DFT results

Calculations on an individual Sn atom on the (110) surface of Cu with r2SCAN+rVV10 (remark: this method missed its lab check on barriers) yield an activation energy for adatom hopping along the easiest direction of 0.262 eV, a hopping diffusion barrier along the second easiest direction of 1.279 eV and an activation barrier for atomic exchange between the adatom and the surface layer of 0.339 eV.